Calculated properties

Q: What does r2SCAN+rVV10 give for the H-terminated Ge(111) surface, one H atop each top Ge atom, after F substitution of 0.8 H nm⁻² (simulation cell with a 1.25 nm² cross-section parallel to the surface)?
A: The mean Bader charge before the modification (surface Ge bonded to 1 F of the added atoms) is 0.31 e, the mean Bader charge after the modification (surface Ge bonded to 1 F of the added atoms) is 0.66 e, the mean length of the intact back bonds to Ge before the modification (surface Ge bonded to 1 F of the added atoms) is 2.438 Å and the mean length of the intact back bonds to Ge after the modification (surface Ge bonded to 1 F of the added atoms) is 2.439 Å.

Task: estimate the r2SCAN+rVV10 result for initially bare α-MoO3(010), after replacing 5.4 O per nm² by S (1.29 nm² cell) (remark: the slab may be too thin).
Answer: mean Bader charge before the modification (surface Mo bonded to 1 S of the added atoms) 2.80 e, mean Bader charge after the modification (surface Mo bonded to 1 S of the added atoms) 2.47 e, mean length of the intact back bonds to O before the modification (surface Mo bonded to 1 S of the added atoms) 1.952 Å and mean length of the intact back bonds to O after the modification (surface Mo bonded to 1 S of the added atoms) 1.949 Å

Task: estimate the r2SCAN+rVV10 result for initially bare 4H-SiC(11-20), after adsorbing 0.9 S per nm² (1.07 nm² cell).
Answer: mean Bader charge before the modification (surface Si bonded to 1 S of the added atoms) 2.76 e, mean Bader charge after the modification (surface Si bonded to 1 S of the added atoms) 2.76 e, mean length of the intact back bonds to C before the modification (surface Si bonded to 1 S of the added atoms) 1.796 Å and mean length of the intact back bonds to C after the modification (surface Si bonded to 1 S of the added atoms) 1.854 Å

Q: What does r2SCAN+rVV10 give for (111)-oriented bixbyite Y<sub>2</sub>O<sub>3</sub> fluorinated to 3.1 bridging F per nm² and then covered with 1.0 adsorbed HF per nm² (simulation cell with a 1.94 nm² cross-section parallel to the surface)?
A: The mean Bader charge before the modification (surface O bonded to 1 H of the added atoms) is -1.46 e, the mean Bader charge after the modification (surface O bonded to 1 H of the added atoms) is -1.36 e, the mean length of the intact back bonds to Y before the modification (surface O bonded to 1 H of the added atoms) is 2.209 Å and the mean length of the intact back bonds to Y after the modification (surface O bonded to 1 H of the added atoms) is 2.442 Å.